compound & case & theory & remark & result \\
\hline
180° domain wall on (010) in polar orthorhombic (Pca21) Hf0.500Zr0.500O2 & tetragonal distortion pattern reversed across the wall, polar layers aligned, Pbca-like at the wall, single random configuration of 168 sites & LDA on r²SCAN+rVV10 geometries & not checked against measurements & domain wall formation energy (DWE) -32 mJ/m²; mean barrier for the wall to move one step, held flat (with oxygen staying in its cation tetrahedron) 553 mJ/m² \\
180° polarization domain wall on (11-20) in wurtzite-structure CdS & armchair inversion domain boundary & PBEsol & not checked against measurements & domain wall formation energy (DWE) 120.7 mJ/m²; domain-wall migration barrier per unit area 101.9 mJ/m²; change in polarization across the domain wall 106.8 μC/cm² \\
180° polarization domain wall on (10-10) in wurtzite-structure InN & zigzag inversion domain boundary of IDB* type, (0001) biaxial strain of +4% & LDA on r²SCAN+rVV10 geometries & not checked against measurements; one structure has almost no gap & domain wall formation energy (DWE) 173.4 mJ/m²; domain-wall migration barrier per unit area 224.9 mJ/m² \\
180° polarization domain wall on (10-10) in wurtzite-structure Al0.574Mg0.213Zr0.213N & zigzag IDB*, single disorder realization, 216 sites & HSE06 on r²SCAN+rVV10 geometries & not checked against measurements & domain wall formation energy (DWE) 165 mJ/m² \\
180° polarization domain wall on (21-30) in wurtzite-structure Al0.750Ga0.250N & IDB* with kinks 2.5 u.c. apart, migration step = shift of the existing kinks, one random sample, N = 216 sites & HSE06 on r²SCAN+rVV10 geometries & not checked against measurements & domain wall formation energy (DWE) 306 mJ/m² \\
180° domain wall on (010) in polar orthorhombic (Pca21) ZrO2 & Pbca-like wall (tetragonal pattern reversed, polar layers in register), +1% biaxial strain across the polar axis & LDA on r²SCAN+rVV10 geometries & not checked against measurements & domain wall formation energy (DWE) -13.4 mJ/m²; wall-migration barrier for the entire wall advancing one step, each O staying in its own cation tetrahedron 505.5 mJ/m² \\
180° polarization domain wall on (11-20) in wurtzite-structure LiI & a-plane (armchair) inversion domain boundary, +3% basal-plane biaxial strain & r²SCAN+rVV10 & not checked against measurements & domain wall formation energy (DWE) 22.9 mJ/m²; domain-wall migration barrier per unit area 22.1 mJ/m²; activationless field for motion of the whole domain wall at 0 K 11 MV/cm; change in polarization across the domain wall 39.7 μC/cm² \\
the 180° domain wall on (10-10) in wurtzite Al0.667Ga0.333N & the zigzag inversion boundary IDB*, one random arrangement of 216 sites & r²SCAN on r²SCAN+rVV10 geometries & not checked against measurements & domain wall formation energy (DWE) 279 mJ/m²; mean domain-wall motion barrier (rigid planar wall, one step) 585 mJ/m² \\